Simulation summary

Formula  Symmetry  Method  Electronic permittivity  Lowest optical vibration at Γ [cm⁻¹]  Highest vibration at Γ, with the longitudinal shift [cm⁻¹]
orthorhombic HfAl2O5  Cmcm  HSEsol  3.24  70  952